{"compound": "wurtzite AlN", "space_group": "P6₃mc, hexagonal", "system": "pair made of Li at the Al position and S at the N position, charge 0, spin 1/2, about Cs symmetry, nucleus: Al with 4 N at 1.89 to 1.90 Å, 2.82 Å from the atom with the most spin", "method": "DD-PBE0 on HSE06 geometries", "²⁷Al quadrupolar coupling constant [MHz]": 1.56, "Voronoi spin population of the atom [electrons]": -0.003}
{"compound": "sapphire (Al₂O₃)", "system": "Ta at the Al position, charge +1, spin 1/2, about C1 symmetry, nucleus: Al with 6 O at 1.82 to 2.01 Å, 2.87 Å from the atom with the most spin", "method": "PBEsol on HSE06 geometries", "²⁷Al quadrupolar coupling constant [MHz]": -2.53, "Voronoi spin population of the atom [electrons]": 0.008}